Computed values

Q: What does r2SCAN+rVV10 give for a C atom (in C9H21O3Ti; bonded to H, O and 2 C; C-O 1.41 Å, C-C 1.52 Å) of the adsorbed product of the step Ti(OiPr)4 → Ti(OiPr)3* + OiPr* on pristine (101) facet of anatase TiO<sub>2</sub> (coverage 0.86 per nm²) (remark: the product may have lower forms)?
A: The r(C-H) is 1.10 Å and the vertical distance above the highest heavy atom of the adsorbate-free surface is 4.1 Å.

Task: estimate the result of a mean-field microkinetic model on rev-vdW-DF2 (worse than guessing on published processes) for ZrAl<sub>3</sub> thermal ALD with an ABC sequence of ZrF<sub>4</sub>, Al(CH<sub>3</sub>)<sub>3</sub> and H<sub>2</sub> on Al-terminated D0₂₃-ZrAl<sub>3</sub>(110) (doses: 10 Pa for 2 s then 100 Pa for 10 s then 100 Pa for 10 s, with 5 s purges) (remark: this model missed its lab check; saturation is unsure, as dense layers rebuild the surface; no growth of ZrAl3; that may be false, as this functional puts deposition too far uphill; growth may be false, as a reactant would probably just condense).
Answer: net Al atom uptake per ALD cycle at 100 °C 0.00 atoms/nm² and net Zr atom uptake per ALD cycle at 100 °C 0.00 atoms/nm²

Task: estimate the rev-vdW-DF2 result for SiH<sub>3</sub>N(CH<sub>3</sub>)<sub>2</sub>* → N(CH<sub>3</sub>)<sub>2</sub>* + SiH<sub>3</sub>* on tetragonal MoSi<sub>2</sub>(112) (Si-terminated) with 19.4 Mo/nm² preadsorbed (1.24 nm² cell) (remark: the barrier may be too high, as the path starts above the reactants' lowest state; the surface itself rearranges; the layer rearranges into a higher form than its reference, and a lower one may exist).
Answer: N–Si distance in the transition state, breaking bond 2.28 Å, modulus of the imaginary harmonic frequency of the transition structure on a rigid slab 249 cm-1, Q<sub>ads</sub>^TS (Bader, net) -1.00 e and zero-point vibrational energy correction to the forward reaction barrier -0.09 eV

Q: What does PBEsol ΔSCF on HSE06 geometries give for a Si atom (bonded to 4 O at 1.58 to 1.70 Å; 1.0 Å from the defect's centre; 1.0 Å into the amorphous SiO2 from the interface) at an O vacancy with added 2 H (charge +2; 0.7 Å into the amorphous SiO2 from the interface) in a stack of Hf<sub>0.5</sub>Zr<sub>0.5</sub>O<sub>2</sub> (orthorhombic, (100) orientation) on SiO<sub>2</sub> (amorphous) (remark: atoms' shifts narrowly missed their lab check; one small model of the interface; the alloy is an ordered stand-in; includes a wider rearrangement of the stack; the frozen core made Si's shifts 12% too large in test molecules)?
A: The Si 2p chemical shift relative to the same atom in the absence of the defect is 0.62 eV, the initial-state contribution to the Si 2p core-level shift relative to the same atom without the defect is 0.52 eV and the final-state term of ΔE<sub>B</sub>(Si 2p) relative to the same atom in the defect-free model is 0.10 eV.

Q: What does r2SCAN+rVV10 give for a surface W atom (bonded to H and 10 W, and to Si of the adsorbate; 0.1 Å above the adsorbate-free surface's top heavy atom; one of 3 alike) beside reacted SiH2 (split into Si (on W) and 2 × H (on W)) on adsorbate-free W(110) (coverage 0.88 per nm²) (remark: other products may be lower)?
A: The r(W-H) is 2.05 Å, the minimum bond distance r<sub>min</sub>(W–W) is 2.74 Å, the d<sub>max</sub>(W–W) is 3.20 Å and the W(surface)-Si(adsorbate) bond distance is 2.70 Å.

Q: What does RPBE on r2SCAN geometries give for Ta migration by the vacancy mechanism in NbSi2 (P6222) (on Nb's site, paired with a vacancy of Nb) (remark: not checked against measurements)?
A: The vacancy–solute binding energy, positive for attraction is 0.00 eV.

Q: What does RPBE on r2SCAN geometries give for Be substituting for Ta in amorphous Ta<sub>50</sub>Si<sub>20</sub>N<sub>30</sub> (mean over sites) (remark: not checked against measurements; a learned potential made the glass; some hops end in hardly any well; sites were chosen for an easy hop of the host's atom)?
A: The vacancy-mediated migration barrier into an adjacent Ta vacancy is 0.65 eV.

Task: estimate the r²SCAN result for the Σ7 (111) twist GB in fcc Cu containing Zn (substituting for Cu, 2.58 solute atoms per nm²) (remark: the solute changed the boundary's structure).
Answer: shortest zinc-copper distance 2.45 Å, Bader charge q<sub>B</sub> of the Zn impurity 0.23 e and GB expansion along the plane normal, referenced to the clean GB 0.02 Å

Q: What does HSE06 ΔSCF on r2SCAN+rVV10 geometries give for an F atom (bonded to 3 In of the surface) of reacted WF6 (split into F5W (on In and O) and F (on In)) on bare (111) surface of cubic bixbyite In<sub>2</sub>O<sub>3</sub> (coverage 0.56 per nm²) (remark: its lab check passed, but had no case like this; other products may be lower)?
A: The binding energy E<sub>b</sub> of the fluorine 1s level with respect to the vacuum level of the surface without adsorbates (calibrated to one measured line) is 689.51 eV.

Task: estimate the HSE06 on r2SCAN geometries result for an O atom (bonded to 3 Ga at 1.82 to 1.95 Å) in amorphous Ga<sub>2</sub>O<sub>3</sub> (a-Ga<sub>2</sub>O<sub>3</sub>) (defect-free, quenched sample 7) (remark: such values missed their lab check; a learned potential made the glass).
Answer: ¹⁷O quadrupolar coupling constant C_Q 6.47 MHz

Q: What does harmonic transition-state theory on RPBE//rev-vdW-DF2 give for the reaction H2* → 2 H* on Si-terminated NiSi2(111) precovered with 15.6 Si per nm² (1.15 nm² cell)?
A: The 200 °C forward rate constant, log10(k/s⁻¹) is -2.0, the 300 °C forward rate constant, log10(k/s⁻¹) is -0.2, the 400 °C forward rate constant, log10(k/s⁻¹) is 1.2, the log10 of the reverse reaction rate per site in s⁻¹ at unit coverages and 300 °C is 2.8 and the base-10 logarithm of the reactive sticking coefficient at 300 °C is -11.6.

Task: estimate the r²SCAN result for an O atom (bonded to 3 In and 1 Zn; 3.47 Å from the defect) at an O vacancy (charge 0; the missing O was bonded to 3 In and 1 Zn; nearest metals In at 2.1 Å, In at 2.1 Å, Zn at 2.6 Å, In at 2.9 Å and Zn at 3.7 Å) in amorphous 10:1:1 indium-gallium-zinc oxide (remark: not checked against measurements; a learned potential made the glass; with the core hole its sign may differ).
Answer: initial-state ΔBE(O 1s) vs. the O mean in the defect-free film 0.47 eV and O 1s binding energy shift in the initial-state approximation, relative to the same atom without the defect -0.03 eV

Task: estimate the DD-PBE0 on HSE06 geometries result for Si on Hf's site next to Ta on Hf's site in monoclinic HfO2 (P21/c) (charge 0, spin 1/2, about C1 symmetry, nucleus: Si with 3 O at 1.67 to 1.70 Å, part of the defect and with the most spin) (remark: the isotropic part lacks core polarization).
Answer: ²⁹Si isotropic hyperfine coupling constant -1704 MHz and A<sub>dip</sub>(²⁹Si) (A∥ = A<sub>iso</sub> + 2A_dip) -59.3 MHz

Q: What does harmonic transition-state theory on RPBE//rev-vdW-DF2 give for the splitting of adsorbed SiH<sub>2</sub>Cl<sub>2</sub> into adsorbed SiHCl<sub>2</sub> and one hydrogen adatom on Si-terminated Mo<sub>3</sub>Si(110) with silicon predeposited at an areal density of 8.9 atoms/nm² (1.35 nm² cell) (remark: the reactant is unbound in this method, so this means little)?
A: The 200 °C forward rate constant, log10(k/s⁻¹) is 5.1, the 300 °C forward rate constant, log10(k/s⁻¹) is 6.2 and the 400 °C forward rate constant, log10(k/s⁻¹) is 7.0.

Q: What does r²SCAN give for platinum substituting for zirconium (PtZr) in ordered Hf<sub>0.5</sub>Zr<sub>0.5</sub>O<sub>2</sub> (P-1, triclinic) (an ordered alloy)?
A: The QTAIM charge of the Pt atom with the defect in the +1 charge state is 1.81 e, the QTAIM charge of the Pt atom with the defect in the 0 charge state is 1.64 e, the QTAIM charge of the Pt atom with the defect in the -2 charge state is 0.89 e and the QTAIM charge of the Pt atom with the defect in the -4 charge state is 0.00 e.

Task: estimate the optB86b-vdW on r2SCAN geometries result for Os migration by the vacancy mechanism in Ti2CN (I41/amd) (an ordered alloy, on Ti's site, paired with a vacancy of Ti) (remark: not checked against measurements).
Answer: vacancy–solute binding energy, positive for attraction 0.41 eV